DFT results

Calculations on chalcopyrite LiInTe2 (space group I-42d) with PBEsol yield an elastic stiffness constant C13 of 22.66 GPa, an elastic stiffness constant C33 of 38.29 GPa, an elastic stiffness constant C44 of 14.82 GPa, a ν_VRH of 0.324, a longitudinal wave velocity of the polycrystalline aggregate of 2.866 km s⁻¹ and a transverse wave speed c_T in a polycrystalline solid of 1.462 km s⁻¹. With AM05, we obtain for a 2D sheet of AsClTa (uniaxial ε = +0.8% along the shortest lattice translation) (remark: doubtful: the cells may differ in a second way, such as a distortion that only some of them made, so their differences needn't come from the stated change) a vacuum work function of 4.9 eV. With PBEsol, we obtain for Mo3Ni (space group Pm-3m) (on the lattice of Fe3Ni) a highest spin moment of any atom of 0.000 Bohr magnetons, a ν_VRH of 0.364, a longitudinal wave velocity of the polycrystalline aggregate of 8.870 km s⁻¹, a transverse wave speed c_T in a polycrystalline solid of 4.105 km s⁻¹ and an elastic Debye temperature θ_D of 627.9 K. With PBE, we obtain for GdHgPb (space group P6_3/mmc, no. 194) a ΔE_f of -0.3 eV/atom.